First-principles data

| Formula | Space group | Case | Theory | Remark | Result |
|---|---|---|---|---|---|
| single SnTe sheet adopting the SnS crystal structure | - | at +2% strain along the armchair axis with the other axis held, in a form with no polar shift, on the polar form's lattice | DFT-r2SCAN | not checked against measurements | E − E_polar 75.40 meV per 4-atom cell |
| gaseous SnMe3(Me-amd)⁺ | - | doublet, cation of: (N,N'-dimethylacetamidinato)trimethyltin | ωB97X-D3(BJ) | - | net Hirshfeld charge on the Sn atom 0.61 e; least positive Hirshfeld group charge among the methyl ligands -0.06 e; highest signed partial charge on one Me ligand (Hirshfeld partitioning) -0.05 e; Hirshfeld charge on the N,N'-dimethylacetamidinato ligand 0.55 e; Hirshfeld ρ_s(Sn) 0.01; unpaired spin population on each methyl ligand from Hirshfeld analysis 0 |
| Al3Sc | Pm-3m | Co migration by the vacancy mechanism, on Al's site, paired with a vacancy of Al | optB86b-vdW on r²SCAN geometries | not checked against measurements; activation energies built on it missed their lab check | migration energy for three-dimensional diffusion 1.40 eV; highest saddle-point energy for solute jumps, relative to the most stable solute–vacancy pair 1.40 eV |
| otherwise hydrogen-covered germanium (001)-(2×1) surface | - | reaction GeH3* + H* → GeH2* + H2(g) (elimination from an adsorbed fragment; the group's H leaves with the other site's H) at the two atoms of one dimer (Ge-GeH3 and Ge-H), 2.56 nm² cell | RPBE//r²SCAN+rVV10 | not checked against measurements; the path's product lies well above the lowest | ΔE_rxn (separated products) 1.47 eV; reaction energy ΔE before by-product desorption, products adsorbed 1.47 eV; energy of desorption of the gaseous product -0.01 eV |